Computed values

Task: estimate the HSE06 hybrid DFT result for orthorhombic lanthanum chromite in Pnma, orthorhombic.
Answer: calculated VBM–CBM gap 4.40 eV
In experiments on it, the optical gap is 3.4 eV (orthorhombic, optical measurement).

Task: estimate the r2SCAN+rVV10 result for Ni6InTe2 in I-4m2.
Answer: formation energy from the elements -0.05 eV per atom

Task: estimate the r2SCAN meta-GGA result for SrLa3ReSi5O18 in P1.
Answer: formation energy from the elements -3.06 eV per atom

Task: estimate the r2SCAN+rVV10 result for tetragonal Sn₃Te in P4/mmm, tetragonal.
Answer: bulk modulus K 52 GPa

Task: estimate the r2SCAN+rVV10 result for trigonal ordered CdTe₀.₂S₀.₈ in P3m1, trigonal.
Answer: equilibrium morphology flatness 1, average surface energy γ_avg of the Wulff particle 0.515 J m⁻² and energy of formation of a 5 nm nanocrystal -0.576 eV per atom

Task: estimate the r2SCAN+U+rVV10 result for CoMn2O4 in I41/amd (remark: the magnetic order is undecided).
Answer: maximum local magnetic moment 3.32 μ_B, saturation magnetisation μ_0M_s 0.00 T and E(lowest non-FM order) − E(FM) -59 meV per magnetic atom
Experiment gives CoMn2O4 (spinel) a saturation moment per atom of 0.014 μB (4 K).

Task: estimate the r2SCAN meta-GGA result for hexagonal Gd₆MnPo₂ in P6̄2m, hexagonal.
Answer: volume 30.0 Å^3/atom

Q: What does r2SCAN meta-GGA give for a (101̄2)-oriented surface of trigonal CaBi₂O₆ in P3̄1m, trigonal?
A: The surface energy σ is 0.94 J m⁻².